We ran DFT-PBE on Mn2Pd3Si2 (Pbam) and found that its E_f is -0.34 eV/atom.

We ran LAK on Ga3NPSb (P3m1) and found that its E_f is -0.09 eV/atom.

We ran WC on CrHfN2 (P-6m2) (remark: doubtful: it includes the strain energy of another functional's geometry) and found that its E_f is -1.19 eV/atom.

When CaPd2As2 (I4/mmm) is calculated with DFT-r2SCAN (remark: doubtful: it includes the strain energy of another functional's geometry), the E_f is -0.79 eV/atom.

We ran PET-MAD-S 1.6 (machine-learned potential) on MgZn2-type Re2Sc and found that its E_f is -0.40 eV/atom.

We ran rev-vdW-DF2 on AsB2N (P-6m2) and found that its E_f is 0.68 eV/atom.

When LaO8ScTa2 (P2) is calculated with TPSS (remark: doubtful: it includes the strain energy of another functional's geometry), the E_f is -3.19 eV/atom.

We ran r2SCAN+rVV10 on MnPTe3 (C2/m) (remark: doubtful: it includes the strain energy of another functional's geometry) and found that its E_f is -0.08 eV/atom.